First-principles data

Task: estimate the HSE06 result for Ca7AgV8O16 (space group C2, monoclinic) (remark: the magnetic order is undecided).
Answer: maximum local magnetic moment 2.24 μ_B, J_s 0.03 T and energy of the lowest non-ferromagnetic order relative to the ferromagnetic state -113 meV per magnetic atom

Q: What does r²SCAN give for Ce2NBr (space group P63/mmc, hexagonal)?
A: The maximum local magnetic moment is 0.90 μ_B, the J_s is 0.00 T, the magnitude of the spin polarisation P at the Fermi energy is 0.00 % and the energy of the lowest non-ferromagnetic order relative to the ferromagnetic state is -11 meV per magnetic atom.

Q: What does r²SCAN+rVV10 give for Ca2FeRuSi2 (space group P-4m2, tetragonal)?
A: The maximum local magnetic moment is 2.25 μ_B, the J_s is 0.00 T, the magnitude of the spin polarisation P at the Fermi energy is 0.00 % and the energy of the lowest non-ferromagnetic order relative to the ferromagnetic state is -83 meV per magnetic atom.

Q: What does r²SCAN+U give for Ba7CuRu16O48 (space group Cm, monoclinic) (remark: the magnetic order is undecided)?
A: The maximum local magnetic moment is 1.57 μ_B and the J_s is 0.01 T.

Task: estimate the r²SCAN result for Pu3Co (space group Cmcm).
Answer: maximum local magnetic moment 4.96 μ_B, J_s 0.00 T, magnitude of the spin polarisation P at the Fermi energy 0.00 % and energy of the lowest non-ferromagnetic order relative to the ferromagnetic state -18 meV per magnetic atom

Q: What does r²SCAN give for Fe5Co4 (space group I4/mmm, tetragonal)?
A: The maximum local magnetic moment is 3.02 μ_B, the J_s is 2.44 T, the magnitude of the spin polarisation P at the Fermi energy is 40 % and the energy of the lowest non-ferromagnetic order relative to the ferromagnetic state is 207 meV per magnetic atom.

Task: estimate the r²SCAN result for CeCo2Si2 (space group I4/mmm, tetragonal).
Answer: maximum local magnetic moment 0.73 μ_B, J_s 0.07 T and magnitude of the spin polarisation P at the Fermi energy 12 %

Q: What does r²SCAN+U give for ZnMnO(AsO4) (space group Pnma, orthorhombic)?
A: The maximum local magnetic moment is 3.37 μ_B, the J_s is 0.46 T and the energy of the lowest non-ferromagnetic order relative to the ferromagnetic state is 1 meV per magnetic atom.